Computed values

Task: estimate the HSE06 result for an O vacancy with added 2 F near the interface of Al2O3 on Ge(001) (0.4 Å into the amorphous Al2O3 from interface 1, the upper (001) face of Ge against Al2O3) (remark: one site in one model; not checked against measurements).
Answer: binding energy (positive if bound) relative to 2 separate atoms of interstitial F 5.1 Å into the amorphous Al2O3 (Fermi level at the VBM of Ge) 2.22 eV, binding energy (positive if bound) relative to 2 separate atoms of interstitial F 5.1 Å into the amorphous Al2O3 (Fermi level at mid-gap of Ge) 1.55 eV and binding energy (positive if bound) relative to 2 separate atoms of interstitial F 5.1 Å into the amorphous Al2O3 (Fermi level at the CBM of Ge) 0.89 eV